According to DFT (PBEsol), SrCaZrTiO6 (I-4) (remark: doubtful: it includes the strain energy of another functional's geometry) has an energy relative to the composition-weighted average of Sr$_2$ZrTiO$_6$ and Ca$_2$ZrTiO$_6$ in their I4/m forms of 2.109 meV per atom.